Q: What does r2SCAN meta-GGA give for CaScF5 (C2/c)?
A: The elastic constant C44 is 30.5 GPa, the elastic constant C55 is 59.0 GPa, the elastic constant C66 is 14.9 GPa, the elastic constant C15 is 59.3 GPa, the elastic constant C25 is -18.7 GPa and the elastic constant C35 is -21.4 GPa.